Compound  Symmetry  Case  Theory  Remark  Result
a free-standing (010) film of 6 cation layers cut from polar orthorhombic (Pca21) HfO2  -  polar axis c, with 1 HCl taken up on each face per 26 Å² cell  one-shot HSE06 on r²SCAN+rVV10 orbitals and geometries  not checked against measurements  surface energy γ (mean of both faces, relative to the crystal and free HCl at 0 K) 0.76 J m⁻²; ΔE vs. bulk m-phase (P21/c) and free HCl at 0 K 280.4 meV per cation; E(parent bulk) − E(monoclinic P21/c bulk) 71.9 meV per cation; ΔE per adsorbed HCl with respect to the clean film (negative when adsorption is favored) -1.926 eV
molybdenum  Im-3m  bound vacancy–nitrogen pair, N coordinated by 5 Mo, vacancy formation energy included, N from NH3 releasing H2  r²SCAN+rVV10 on rescaled r²SCAN geometries  not checked against measurements  energy of solution ΔE_sol (ZPE not included) 2.64 eV; zero-point-corrected dissolution energy (zero-point term from r²SCAN) 2.22 eV
reaction Cu(acac)2* → Cu(CH3C(O)CHC(CH2)O)(acac)* + H* on Al-terminated θ-CuAl2(001) precovered with 2.7 CH3CH(CH2)CH3 per nm²  -  1.83 nm² cell, acac: acetylacetonate  r²SCAN+rVV10//rev-vdW-DF2  the same calculation in rev-vdW-DF2 missed its lab check on clean surfaces' barriers; the surface itself rearranges; the search may have missed a lower arrangement of the layer; the clean surface was searched harder than the layer  change in apparent activation energy relative to the clean surface, both measured from the gas phase 0.13 eV
GaN (P63mc) with S on 2.08% of the N sites (9.2×10²⁰ cm⁻³)  -  periodic array of neutral dopants, at the undoped r2SCAN lattice, no spin-orbit coupling  r2SCAN meta-GGA  not checked against measurements  E_V(doped) − E_V(undoped) with the host cores aligned -0.031 eV; unfolded spectral weight of the valence band maximum 98 %; S-projected weight of the valence-band edge 1.0 %; conduction-band shift ΔE_c relative to the undoped crystal, aligned at the host cores -0.009 eV; spectral weight P_Km(k) of the conduction band edge state 98 %; S contribution to the conduction band minimum 0.7 %
α-cristobalite SiO2(101) surface with 4.9 single silanol groups per nm²  -  band of the skeletal bend at C bonded to Mo and O (mixed with the skeletal bend at Mo bonded to five C and O; the highest in wavenumber of 4 such; 2 modes per cell) at the reacting site after the step Mo(CO)6 → Mo(CO)5* + CO, cell covering 1.6 square nanometres  rev-vdW-DF2  such values missed their lab check in r2SCAN+rVV10; the product may have lower forms  intensity-weighted band center in the harmonic approximation 591 1/cm
adsorbed CH3C layer on Mo–N-terminated β-phase Mo2N(001)  -  1.08 nm² of surface per periodic cell  r²SCAN+rVV10//rev-vdW-DF2  not checked against measurements; a forced packing, past saturation  adsorbate formation energy averaged over the layer, 10.2 nm⁻², with chemical potentials set by CH4(g) and H2(g) 2.41 eV
the aqueous cleavage of the Ti-O bond of Ti(OH)3-OTi(OH)3 (a cluster model of TiO2) by NH3  -  3 further explicit waters, etchant at 1 mol/L, a path on which the metal first binds the new group  PBE0-D3(BJ)/SMD//B3LYP-D4  this method missed its lab check; the metal has fewer neighbors than in many solids, so may react far more easily than its film; the metal may hold too few waters; ωB97M-V's barriers on metals are below measured ones; forms with a further bridge, which can be much lower, were left out  overall free-energy barrier ΔG‡ (25 °C, largest climb from the reactants or any earlier minimum) 67.7 kJ/mol; base-10 logarithm of the per-bond Eyring rate in s⁻¹ at 25 °C and an etchant concentration of 1 mol L⁻¹ 0.9
gas-phase dissociation AlH(nBu) → AlH + nBu  -  -  B2GP-PLYP-D3(BJ)//ωB97X-D3(BJ)  not checked against measurements  bond strength (BDE, 0 K) 1.77 eV
β-Si3N4(0001) terminated with 6.0 NH2 and 6.0 NH groups per nm²  -  reaction N-AlCl2* + NH3 → N-AlCl(NH2)* + HCl (co-reactant's ligand exchange; following N-H* + AlCl3 → N-AlCl2* + HCl; the grafted Al is bonded to one N and two NH2 of the surface), cell cross-section 1.50 nm² parallel to the surface  transition-state theory on rev-vdW-DF2//r²SCAN+rVV10  r2SCAN+rVV10 missed its lab check on barriers; the products lie above the transition state  log10(k/s⁻¹) from an intermediate at 300 °C 5.7; log10(k/s⁻¹) from an intermediate at 400 °C 6.8
gas-phase reaction NbH3Cp2 → NbH2Cp2 + H  -  -  ωB97M-V//PBE0-D3(BJ)  not checked against measurements  Δ_rH(298 K) 249.3 kJ/mol
cobalt–cesium neutral-atom pair in isolation  -  lowest-energy state found, separate α and β spatial orbitals  scalar-relativistic r²SCAN  -  number of spin-up minus spin-down electrons with the atoms 0.3 Å apart 2; number of spin-up minus spin-down electrons with the atoms 0.35 Å apart 2; number of spin-up minus spin-down electrons with the atoms 0.45 Å apart 2; number of spin-up minus spin-down electrons with the atoms 0.6 Å apart 2; number of spin-up minus spin-down electrons with the atoms 0.7 Å apart 0.00; number of spin-up minus spin-down electrons with the atoms 0.8 Å apart 0.00
electron-induced heterolytic cleavage MoO(NH2) → Mo(NH2)⁺ + O⁻ in the gas phase  -  -  PBE0-D3(BJ)//ωB97X-D3(BJ)  not checked against measurements  E_th (thermochemical, 0 K) 11.72 eV
the reaction Hdmap* → dmap* + H* on Al/Ni-terminated NiAl(110)  -  Hdmap: 1-dimethylamino-2-propanol, dmap: 1-dimethylamino-2-propoxide  harmonic transition-state theory on RPBE//rev-vdW-DF2  -  log10 k_f(200 °C) in s⁻¹ 4.9; log10 k_f(300 °C) in s⁻¹ 6.1; log10 k_f(400 °C) in s⁻¹ 7.0; log10 of the site-normalized backward rate constant in s⁻¹ at unit coverages, 300 °C 4.9; base-10 logarithm of the reactive sticking coefficient at 300 °C -10.8
reaction CH2FCl(g) + e⁻ → CH2Cl⁺(g) + F(g) + 2e⁻  -  -  PBE0-D3(BJ)//ωB97X-D3(BJ)  -  E_th (thermochemical, 0 K) 13.42 eV
the reaction cyclo[C(CH)CHCHCHCH]* + O* → cyclo[C(C)CHCHCHCH]* + OH* on Ru(0001)  -  -  harmonic transition-state theory on r²SCAN+rVV10//rev-vdW-DF2  the same calculation in rev-vdW-DF2 missed its lab check on barriers  common logarithm of the rate constant of the forward reaction in s⁻¹ per site, at 200 °C and unit coverages -2.4; common logarithm of the rate constant of the forward reaction in s⁻¹ per site, at 300 °C and unit coverages 0.4; common logarithm of the rate constant of the forward reaction in s⁻¹ per site, at 400 °C and unit coverages 2.3; log10 of the site-normalized backward rate constant in s⁻¹ at unit coverages, 300 °C 4.3
chlorine-passivated silicon (001) 2×1 surface at +1.5% strain parallel to the surface  -  reaction SiH4(g) + Cl* → H* + SiH3Cl(g) (exchange with a surface group; the two bonds swap partners) at a surface Si atom, cell cross-section 2.44 nm² parallel to the surface  ωB97M-V//r²SCAN+rVV10 with a CCSD(T) cluster correction  not checked against measurements  E_ads before reaction (negative = bound) -0.15 eV; reaction energy from separated reactants to separated products -0.02 eV; energy of the adsorbed products relative to the separated reactants, before desorption -0.16 eV; energy cost of desorbing the gaseous product from the surface 0.14 eV
gaseous CrCl4⁺  -  doublet, cation of: chromium tetrachloride  ωB97X-D3(BJ)  -  Cr Hirshfeld charge 0.61 e; partial charge per Cl atom (Hirshfeld) 0.10 e; integrated spin density on the Cr atom (Hirshfeld partitioning) 1.01; Hirshfeld spin population ρ_spin of each Cl 0.00
ZrO2  Pca21  vanadium (V, which isn't a vacancy) on Zr's site, with the pure elements as reservoirs  HSE06 hybrid DFT  a hybrid suits this metal reservoir poorly; not checked against measurements  formation energy (E_F = E_g/2) 3.56 eV; energetically most favorable charge state, Fermi level halfway between VBM and CBM -1 e; E_form at the VBM (q = +1) 1.89 eV; E_form at the VBM (q = 0) 3.75 eV; E_form at the VBM (q = -1) 6.33 eV; E_form at the VBM (q = -2) 10.71 eV
amorphous GaZnO_x (Ga/Zn = 1/1)  -  O atom (bonded to 2 Ga and 1 Zn at 1.82 to 1.98 Å) (the higher in coupling of 2 such), sample 2, generated by quenching, no defect introduced  HSE06 on r²SCAN geometries  such values missed their lab check; a learned potential made the glass  C_Q(¹⁷O) 5.66 MHz
zinc oxide  -  Cu replacing Zn adjacent to N replacing O, charge +2, spin 1, about Cs symmetry, nucleus: Cu with 2 O at 1.85 Å and 1 N at 1.87 Å, part of the defect, 1.87 Å from the atom with the most spin  HSE06 hybrid DFT  not checked against measurements  ⁶³Cu NQCC (eQV_zz/h) -36.3 MHz; asymmetry of the EFG tensor 0.86
bare TiN(100) versus amorphous Al2O3 with 7.2 OH per nm²  -  initial uptake of MoOCl4 after the inhibitor pyridine (100 Pa; a layer with a one-molecule gap in each cell wherever it stays), precursor at 10 Pa  transition-state theory on r²SCAN+rVV10 (no better than guessing on published processes)  this method missed its lab check on sticking probabilities; first steps on ideal surfaces, not a film's selectivity; one patch of a glass that a learned potential made; the slab has a lower form; this approach missed its lab check on selectivity; uptake on TiN(100) may be too high  log10 of the uptake rate on TiN(100) over that on Al2O3 at 250 °C 0.0; log10 of the uptake rate on TiN(100) over that on Al2O3 at 400 °C 0.0
InGaZnO4 (amorphous, quench rate = 270 K/ps)  -  O atom (neighbours Ga at 1.84 Å (which has 4 O), Ga at 1.92 Å (4 O), In at 2.24 Å (5 O), In at 2.46 Å (6 O); 3.13 Å from the defect) at an O vacancy (charge +2; the missing O was bonded to 1 In, 1 Ga and 1 Zn; nearest metals Zn at 1.7 Å, In at 2.1 Å, Ga at 2.9 Å, Zn at 3.2 Å and Zn at 3.5 Å), spectral broadening 1 eV, measured ZnO peak used as the energy calibration standard  r²SCAN with half a core hole  not checked against measurements; a learned potential made the glass; includes a lasting rearrangement of the glass  maximum cross-section σ_max of the 1st of 2 O K-edge absorption peaks 1.12 Mb; O K-edge XANES peak height (absolute cross section, 2nd of 2 peaks) 1.02 Mb
an In dangling bond (backed by two As and one O) with added H near the interface of HfO2 on In-terminated InAs(001)  -  0.2 Å into the InAs from interface 1, the upper cation-terminated (001) face of InAs against HfO2  HSE06 hybrid DFT  one site in one model  total spin magnetic moment (q = 0) 0.00 μ_B
N2H4(ads) on Pt(111)  -  -  RPBE//rev-vdW-DF2  the same calculation in rev-vdW-DF2 missed its lab check on binding energies  harmonic free energy of adsorption at 10 Pa and 200 °C 0.47 eV; harmonic free energy of adsorption at 10 Pa and 300 °C 0.71 eV; harmonic free energy of adsorption at 10 Pa and 400 °C 0.94 eV
polar orthorhombic (Pca21) ZrO2 with Ba on 3.12% of the cation sites and compensating vacancies on 1.56% of the O sites  -  (001) growth plane, -1% biaxial strain, disorder represented by a single quasi-random Zr31BaO63 supercell  HSE06 on r²SCAN+rVV10 geometries  not checked against measurements  calculated electronic band gap (counting any defect levels) 5.34 eV
an extra Si atom in amorphous Ta50N32O18  -  relaxed from the largest voids, mean over sites  RPBE on r²SCAN geometries  the same calculation in r2SCAN missed its lab check; a learned potential made the glass; the glass settled further at some sites; single hops understate the barrier to diffusion  single-hop diffusion barrier, easiest hop 1.25 eV; formation energy of the saddle-point configuration of the lowest-barrier hop, with μ_Si = E(bulk Si) 1.98 eV
homogeneous gas-phase protolytic reaction between Al(C2H5)3 and CH3OH producing Al(C2H5)2(CH3O) and C2H6  -  -  ωB97X-D3(BJ)  -  activation entropy ΔS‡ at 298 K and 1 bar for the singlet pathway from isolated reactants -169.9 J/(mol K); ZPE contribution to ΔH‡ relative to the separated reactants on the singlet surface -1.4 kJ/mol
TiSi2  Fddd  Hf on Ti's site, with a the shortest axis and c the longest  LAK + defect scattering theory  not checked against measurements  direction-averaged residual resistivity per atomic percent in the dilute limit 0.481 μΩ cm per at.%
fluorinated α-Al2O3 (0001) surface with an F coverage of 15.3 nm⁻²  -  ligand transfer F* + BCl3 → Cl* + BFCl2, which hands Cl to a top Al atom (originally bonded to 3 O and 3 F; already with 1 Cl in place of as many F), simulation cell with a 1.37 nm² cross-section parallel to the surface  r²SCAN+rVV10  a surface atom is also pulled from its site; the product has a lower form  zero-point energy correction to the reaction energy, from separated reactants to separated products 0.01 eV
ruthenium aluminide  Pm-3m  isolated [100] nanowire with a diameter of 1.47 nm, made, modeled as a periodic Al19Ru19 cell of 38 atoms  PBEsol on rescaled r²SCAN geometries  not checked against measurements  per-atom excess energy E_exc vs. bulk (0 K) 0.631 eV/atom; excess energy per unit nominal surface area at 0 K 2.81 J m⁻²
SiH2F2 adsorbed on Si-terminated PtSi(011) (axes b < a < c)  -  -  rev-vdW-DF2  -  fluorine–silicon bond length in the adsorbate 1.60 Å; silicon–hydrogen bond length in the adsorbate 1.48 Å
reaction [MoO2(H3SiO4)2(H2O)2](aq) ⇌ [MoO2(H3SiO4)2(OH)]⁻(aq) + H2O + H⁺(aq)  -  ligand, in any protonation state: silicate  ωB97M-V/C-PCM//B3LYP-D4 with no outer waters and a literature proton hydration energy  the same calculation in ωB97M-V/SMD missed its lab check  −log K_a at 25 °C 4.0